DFT results

Compound & Symmetry & Functional & Calculated band-gap energy [eV] \\
\hline
Mg2HgCdSe4 & I-42m, No. 121 & G0W0 with spin-orbit coupling & 2.28 \\